According to r2SCAN, ScMn2Fe4Sn6 (Cmmm) has a formation energy from the elements of -0.11 eV/atom.